Compound & Symmetry & Functional & Result \\
\hline
EuSiP$_{2}$O$_{8}$ & C2/m & r2SCAN shifted to the HSE06 gap & direct optical absorption onset E$_{onset}$ at 1 μm⁻¹ 4.59 eV; calculated onset energy in excess of the band gap E$_{g}$ 0.80 eV; direct optical absorption onset E$_{onset}$ at 10 μm⁻¹ 4.88 eV; direct absorption coefficient at 589 nm 0.00 per μm; ideal solar conversion efficiency of a 0.5 micron thick PV cell without phonon-assisted absorption 0.0 % \\
PtMgSr$_{2}$ & Cmcm & r²SCAN & average Bader volume of Sr 23.9 Å3; average Bader volume of Mg 29.7 Å3; average Bader volume of Pt 48.2 Å3 \\
In$_{3}$RhLa$_{3}$Si$_{2}$ & P$\bar{6}$2m & r²SCAN & average volume per atom 24.2 Å3/atom \\
Ta2CuGa3 & P63/mmc & r²SCAN & incompressibility 182 GPa \\